Simulation summary

* Al1 Ga1 N5 Sc3 in Cmcm: r2SCANh (remark: doubtful: it includes the strain energy of another functional's geometry) energy of mixing from Sc3Ga2N5 and Sc3Al2N5 in the I4/mmm structure -1.063 meV/atom